Simulation summary

compound; system; method; remark; result
pristine GaN (10-10) facet; Cl atom (bonded to N of the surface) of reacted Cl2 (split into Cl (on N) and Cl (on Ga)), surface coverage 1.01 nm⁻²; r2SCAN ΔSCF on r2SCAN+rVV10 geometries; "its lab check passed, but had no case like this; other products may be lower; less sure, as electrons probably drifted into a level that the hole pulls down"; core-level Cl 2p3/2 binding energy (from the vacuum level of the adsorbate-free surface, calibrated to one measured line) 205.09 eV
bare (-111) surface of monoclinic ZrO2; "Cl atom (in Cl3Si; bonded to Si) of the adsorbed product of the step SiCl3* → SiCl2* + Cl* (earlier: Si2Cl6 dissociates at its bond to SiCl3; SiCl3 = trichlorosilyl), surface coverage 0.75 nm⁻²"; PBEsol ΔSCF on r2SCAN+rVV10 geometries; "its lab check passed, but had no case like this; the product may have lower forms"; core-level Cl 2p3/2 binding energy (from the vacuum level of the adsorbate-free surface, calibrated to one measured line) 203.85 eV
clean Ir(111) surface; Cl atom (bonded to Si, and to Ir of the surface) of intact adsorbed SiMe2Cl2, surface coverage 0.98 nm⁻²; r2SCAN ΔSCF on r2SCAN+rVV10 geometries; "its lab check passed, but had no case like this; at best metastable, as a reacted form is lower"; core-level Cl 2p3/2 binding energy (from the Fermi level, calibrated to one measured line) 199.32 eV
hydroxylated (-111) face of monoclinic-phase HfO2 bearing 2.3 terminal and 2.3 bridging OH groups per square nanometer; "Cl atom (in Cl4W; bonded to W, and to Hf of the surface; Cl-W 2.44 Å, Cl-surface Hf 2.73 Å; one of 2 alike) of the adsorbed product of the step O-H* + WCl5 → O-WCl4* + HCl, surface coverage 0.76 nm⁻²"; HSE06 ΔSCF on r2SCAN+rVV10 geometries; "its lab check passed, but had no case like this; the product may have lower forms"; core-level Cl 2p3/2 binding energy (from the vacuum level of the adsorbate-free surface, calibrated to one measured line) 204.01 eV
pristine TiN (100) facet; Cl atom (bonded to Mo) of intact adsorbed MoOCl4, surface coverage 0.86 nm⁻²; RPBE ΔSCF on r2SCAN+rVV10 geometries; "its lab check passed, but had no case like this; partly dissociated, with a bond stretched by over 18%; may be in another magnetic state; a charge-transfer final state, so the main line may lie higher"; core-level Cl 2p3/2 binding energy (from the Fermi level, calibrated to one measured line) 197.25 eV
bare Cu(111); Cl atom (bonded to 3 Cu of the surface) of the adsorbed product of the step BCl3 → BCl2* + Cl*, coverage 1.14 per nm²; RPBE ΔSCF on r2SCAN+rVV10 geometries; "its lab check passed, but had no case like this; the product may have lower forms"; core-level Cl 2p3/2 binding energy (from the Fermi level, calibrated to one measured line) 198.42 eV
H-terminated Si0.5Ge0.5(100)-(2×1) (one H per dimer atom); "Cl atom (in BCl2; bonded to B; one of 2 alike) of the adsorbed product of the step Si-H* + BCl3 → Si-BCl2* + HCl, surface coverage 0.82 nm⁻²"; PBEsol ΔSCF on r2SCAN+rVV10 geometries; "its lab check passed, but had no case like this; one random arrangement of the alloy; the product may have lower forms"; core-level Cl 2p3/2 binding energy (from the vacuum level of the adsorbate-free surface, calibrated to one measured line) 204.55 eV
α-cristobalite SiO2(101) with a surface NH2 density of 4.9 nm⁻²; "Cl atom (bonded to Hf; one of 4 alike) of intact adsorbed HfCl4, surface coverage 0.61 nm⁻²"; HSE06 ΔSCF on r2SCAN+rVV10 geometries; "its lab check passed, but had no case like this; one of several forms of this termination; the surface is metastable, as it has a lower form"; core-level Cl 2p3/2 binding energy (from the vacuum level of the adsorbate-free surface, calibrated to one measured line) 203.05 eV
clean (010) face of orthorhombic NiSi (Pnma, shortest axis b); "Cl atom (in Cl4W; bonded to W, and to Ni of the surface; Cl-W 2.31 Å, Cl-surface Ni 2.29 Å) of reacted WCl5 (split into Cl4W (on Ni and Si) and Cl (on Si)), surface coverage 0.89 nm⁻²"; r2SCAN ΔSCF on r2SCAN+rVV10 geometries; "its lab check passed, but had no case like this; the thin slab distorts; the surface is metastable, as it has a lower form; other products may be lower"; core-level Cl 2p3/2 binding energy (from the Fermi level, calibrated to one measured line) 199.08 eV
bare, unpassivated (101) surface of the anatase polymorph of TiO2; "Cl atom (in ClH2Si; bonded to Si, and to Ti of the surface) of reacted SiH2Cl2 (split into ClH2Si (on O and Ti) and Cl (on Ti)), surface coverage 0.86 nm⁻²"; HSE06 ΔSCF on r2SCAN+rVV10 geometries; "its lab check passed, but had no case like this; other products may be lower"; core-level Cl 2p3/2 binding energy (from the vacuum level of the adsorbate-free surface, calibrated to one measured line) 205.05 eV
hydroxylated w-ZnO(0001) with a bridging OH coverage of 5.6 nm⁻²; Cl atom (bonded to Cl) of intact adsorbed Cl2, surface coverage 0.92 nm⁻²; PBEsol ΔSCF on r2SCAN+rVV10 geometries; "its lab check passed, but had no case like this; the slab has an unscreened polarization field; partly dissociated, with a bond stretched by over 18%; the slab's own field lowers the top's lines by roughly 0.2 eV against the substrate's; at best metastable, as a reacted form is lower; a bond of the surface opens; less sure, as electrons probably drifted into a level that the hole pulls down"; core-level Cl 2p3/2 binding energy (from the vacuum level of the adsorbate-free surface, calibrated to one measured line) 201.94 eV
pristine surface of amorphous Al2O3; "Cl atom (bonded to Ti, and to Al of the surface; one of 2 alike) of intact adsorbed TiCl4, surface coverage 0.90 nm⁻²"; r2SCAN ΔSCF on r2SCAN+rVV10 geometries; "its lab check passed, but had no case like this; one small patch, and a learned potential made the glass; at best metastable, as a reacted form is lower"; core-level Cl 2p3/2 binding energy (from the vacuum level of the adsorbate-free surface, calibrated to one measured line) 205.33 eV
bare 4H-SiC(11-20); "Cl atom (in Cl3Si; bonded to Si, and to Si of the surface) of reacted SiCl4 (split into Cl3Si (on C and Si) and Cl (on Si)), coverage 0.93 per nm²"; r2SCAN ΔSCF on r2SCAN+rVV10 geometries; "its lab check passed, but had no case like this; other products may be lower"; core-level Cl 2p3/2 binding energy (from the vacuum level of the adsorbate-free surface, calibrated to one measured line) 206.10 eV